Simulation summary

Q: What does r2SCAN give for NiMn intermetallic [P2/m] (remark: doubtful: it relaxed to a cell whose proportions differ from the given one's by over 8%)?
A: The electronic density of states near the Fermi level (within about 0.4 eV) is 0.542 states/eV per atom, the spin polarization around the Fermi energy is -37.59 % and the max. atomic spin moment m$_{s}$ is 3.750 Bohr magnetons.

Q: What does r2SCAN+rVV10 give for IrPtB$_{4}$ (iridium platinum boride) [Pmm2]?
A: The electronic density of states near the Fermi level (within about 0.4 eV) is 0.310 states/eV per atom.